Computed values

Calculations on the (001) surface of C3 Ta2 Ti1 [Immm] (4.7-Å-thick slab) with DFT (PBE) yield a surface energy of 3.8 J/m2.
With rigid-ion Morse (force field), we obtain for the (100) surface of ordered Mg₀.₂Zn₀.₈O [C2/m] (8.7-Å-thick slab) a surface energy of 2.7 J/m2.
With DFT (PBEsol), we obtain for the (100) surface of Cd2 Te3 Zn1 [I4̄m2] (6.7-Å-thick slab) a surface energy of 0.3 J/m2.
With DFT (PBE), we obtain for the (110) surface of indium monophosphide (4.2-Å-thick slab) a surface energy of 0.5 J/m2. In experiments on it, the surface energy is 0.86 J/m² ((110) face, fracture surface energy).
With PET-OMAD-S+D3(BJ) (machine-learned potential), we obtain for the (100) surface of Mg3Zn2HgO6 [C2] (14.7 Å film) a surface energy of 1.5 J/m2.
Calculations on the (110) surface of rock-salt ZrN [Fm-3m] (6.5 Å film) with optB88-vdW (remark: doubtful: it includes the strain energy of another functional's geometry) yield a surface energy of 3.0 J/m2.
With SevenNet-0 (machine-learned potential), we obtain for the (0001) surface of Co3 Ru1 [P6₃/mmc] (4.0-Å-thick slab) a surface energy of 1.8 J/m2.
Calculations on the (001) surface of C54 TiSi2 [Fddd] (8.5 Å film) with PW91 (remark: doubtful: it includes the strain energy of another functional's geometry) yield a surface energy of 1.8 J/m2.
Calculations on the (001) surface of ordered Hf₀.₅Zr₀.₅O₂ [P2₁] (10.4-Å-thick slab) with DFT (PBEsol) yield a surface energy of 2.2 J/m2.
With PET-OMat-S (machine-learned potential), we obtain for the (100) surface of Mo3 Nb2 [C2/m] (13.0-Å-thick slab) a surface energy of 2.8 J/m2.
With DFT (LDA), we obtain for the (100) surface of Al2SeS [Pmn21] (9.4 Å film) (remark: doubtful: it includes the strain energy of another functional's geometry) a surface energy of 0.7 J/m2.
Calculations on the (110) surface of sodium nitrite [Imm2] (14.8-Å-thick slab) with DFT (r2SCAN) yield a surface energy of 0.2 J/m2.
With MACE-MPA-0+D3(BJ) (machine-learned potential), we obtain for the (001) surface of rock-salt MgS [Fm-3m] (7.8 Å film) a surface energy of 0.7 J/m2.
With optB88-vdW, we obtain for the (010) surface of Y4InN5 [Immm] (4.8 Å film) (remark: doubtful: it includes the strain energy of another functional's geometry) a surface energy of 1.1 J/m2.
With PET-OMat-S+D3(BJ) (machine-learned potential), we obtain for the (100) surface of ordered In₀.₅Ga₀.₅P [Pmn2₁] (6.0-Å-thick slab) a surface energy of 0.9 J/m2.
Calculations on the (010) surface of Ir1 Pt1 [Pmmn] (11.6-Å-thick slab) with DFT (PBEsol) yield a surface energy of 2.8 J/m2.
With DFT (r2SCAN), we obtain for the (110) surface of Ti2Ag [I4/mmm] (4.0 Å film) a surface energy of 1.9 J/m2.
With SevenNet-l3i5 (machine-learned potential), we obtain for the (100) surface of rutile (titanium(IV) oxide) (9.3-Å-thick slab) a surface energy of 0.6 J/m2. As measured, TiO2 (rutile, P42/mnm) has a mean surface energy of 2.2 J/m² (surface enthalpy).
With rev-vdW-DF2+U, we obtain for the (111) surface of Gd1 Pt3 [Pm3̄m] (11.8-Å-thick slab) (remark: doubtful: it includes the strain energy of another functional's geometry) a surface energy of 1.8 J/m2.
With SevenNet-l3i5 (machine-learned potential), we obtain for the (110) surface of rokühnite (H₄FeO₂Cl₂) (5.8-Å-thick slab) a surface energy of 0.1 J/m2.
With PET-OMAD-S (machine-learned potential), we obtain for the (010) surface of Sc2GaN3 [Immm] (9.0 Å film) a surface energy of 1.0 J/m2.
Calculations on the (112̄0) surface of C2 Si1 W1 [R3m] (4.6-Å-thick slab) with PET-OMAD-S (machine-learned potential) yield a surface energy of 2.3 J/m2.
Calculations on the (11-20) surface of B2NP [R3m] (7.2 Å film) with DFT (PBE) (remark: doubtful: it includes the strain energy of another functional's geometry) yield a surface energy of 0.5 J/m2.
With vdW-DF-cx, we obtain for the (010) surface of AlTaN2O [Cc] (12.2 Å film) (remark: doubtful: it includes the strain energy of another functional's geometry) a surface energy of 1.8 J/m2.